Calculated properties

r2SCAN meta-GGA run on CaMg2Se3 [Immm] finished: static dielectric constant κ = 19.9
r2SCAN+U and HSE06 run on CrTiSbO6 [P42nm] finished: static dielectric constant κ = 18.3
r2SCAN and r2SCAN+rVV10 run on CsErCdTe3 [Cmcm] finished: static dielectric constant κ = 11.7
PBEsol+U run on Ag3IrF7 [Cm] finished: static dielectric constant κ = 9.9